At the HSE06 hybrid DFT level, the (100) surface of Ga2O3 (Pbcn) (14.7 Å film) shows a calculated band gap Eg of 4.07 eV. When bulk Ga2O3 (β, C2/m) is measured, the optical gap is 4.7 eV (single crystal, (100) face, UV transmission).

According to HSE06 hybrid DFT, the neutral O interstitial (O_i) in Al3 In2 P2 Sb3 (Cm) (30-atom cell) has a calculated widest band gap in the vicinity of the Fermi level of 0.526 eV and a calculated HOMO-LUMO gap of 0.526 eV.